First-principles data

When the reaction P=O + HF → P(F)-OH of one molecule with one P=O bond in phosphosilicate glass with one P to eight Si (modelled as Si32P4O74) (at one 1.45 Å bond picked for a low product, with the attacked P bonded to 4 O, and the double bond's O to 1 P, at the transition state) is calculated with r2SCAN+rVV10 (remark: the glass is a bond-switching model), the atoms-in-molecules (AIM) charge on the P undergoing attack is 3.77 e, the AIM charge on the O of the double bond is -1.43 e, the Bader effective charge of the F atom originating from the molecule is -0.78 e and the net Bader charge on the transferring H is 0.68 e.
We ran r2SCAN+rVV10 on O-covered Cu(110) at a coverage of 22.3 O atoms/nm², starting from the clean surface (surface area of 0.72 nm² per cell) (remark: a rebuilt layer, which a real surface needn't reach; from a provisional projection; r2SCAN+rVV10's magnetism here may be an artefact) and found that its mean ICOHP before the modification step for the back bonds to copper that remain intact, at a lifted surface copper atom bonded to 2 of the added oxygen atoms is -0.98 eV and its modified-surface mean ICOHP for the intact backbonds to Cu at a lifted surface Cu atom that binds 2 of the introduced O atoms is -0.56 eV.
When the reaction Hf(MeCp)2Me(OMe) → C14H19HfO* + H* (by C-H scission; Hf(MeCp)2Me(OMe) = methoxo(methyl)bis(methylcyclopentadienyl)hafnium) at a full inhibitor layer of (dimethylamino)trimethylsilane (bound by SiMe3(NMe2) → SiC5H14N* + ½ H2; 1.9 per nm²), less one molecule per cell, on clean (0001) facet of Ru (1.57 nm² surface unit cell, gas-phase pressure of 10 Pa) is calculated with transition-state theory on r2SCAN+rVV10 (remark: not checked against measurements; an unconfirmed saddle; other bonds change too; the inhibitors move aside, over an unknown barrier; with estimated vibrations), the log10 kr (reverse reaction, kr in s⁻¹) at 250 °C is 2.8 and the decadic logarithm of the reaction probability per incident molecule at 250 °C is 0.0.
We ran LAK on r2SCAN geometries on an O atom (bonded to 3 In at 2.12 to 2.19 Å) in amorphous form of In2O3 (sample 1, generated by quenching, no defect introduced) (remark: such values missed their lab check; a learned potential made the glass) and found that its nuclear quadrupole coupling constant C_Q of ¹⁷O is 3.89 MHz.
We ran transition-state theory on HSE06-D3(BJ)//r2SCAN+rVV10 on the reaction [C4H6O2]H* + RuO4 → [C4H6O2]ORuO2(OH)* at a full inhibitor layer of butanoic acid (bound by nPrCOOH + NH2* → C4H7O2* + NH3; 4.3 per nm²) on a-Si3N4 with 4.3 NH2/nm² and 4.3 NH/nm² (1.16 nm² surface unit cell, gas-phase pressure of 10 Pa) (remark: not checked against measurements; its edge-sharing tetrahedra may be unusually reactive; its electronic state is in doubt; one patch of a glass that a learned potential made; the slab has a lower form; with estimated vibrations) and found that its activation energy for reaction out of the adsorbed state from the Arrhenius equation at 250 °C is 0.95 eV, its log10 of the rate constant from the adsorbed state in s⁻¹ at 250 °C is 3.3, its log10 kr (reverse reaction, kr in s⁻¹) at 250 °C is -11.8 and its decadic logarithm of the reaction probability per incident molecule at 250 °C is -8.0.
When the etch step HBr(g) → Br (on 1 Ga) + H (on 1 As) (HBr splitting its H-Br bond, starting over Ga and As) on clean In0.5Ga0.5As(110) surface (surface area of 1.46 nm² per cell) is calculated with ωB97M-V//r2SCAN+rVV10 (remark: not checked against measurements; the alloy is an ordered stand-in), the E_ads before reaction (negative = bound) is -0.41 eV, the energy change from the separated reactants to the product is -1.25 eV and the net energy change ΔE from infinitely separated reactants to the lowest-energy product structure found for the same dissociation (whether or not bonded as in the equation) is -1.49 eV.
When the first transition state in the aqueous cleavage of the Si-O bond of C8H24O4Si4 (SMILES C[Si]1(C)O[Si](C)(C)O[Si:1](C)(C)[O:2][Si](C)(C)O1, between its mapped atoms) by acid hydrolysis with H3O⁺ (3 further explicit waters, etchant at 1 mol/L, associative path; at this point: Si-O forms and H transfer) is calculated with B3LYP-D4/C-PCM (remark: a structure keeps a stray imaginary mode), the silicon–oxygen separation along the bond to the leaving group is 1.849 Å, the magnitude of the imaginary frequency ν‡ is 92 cm^-1, the forming Si–O bond distance is 2.343 Å and the entering group–reaction centre–leaving group angle is 178 °.
We ran HISS on a C dangling bond (backed by three C) near the interface of SiO2 on diamond(111) (0.7 Å into the diamond from interface 1, total charge 0, reaction: C• + H2 → C-H + H) (remark: one path at one site in one model; not checked against measurements) and found that its forward energy barrier is 0.66 eV, its backward barrier is 0.68 eV and its reaction energy, ΔE is -0.02 eV.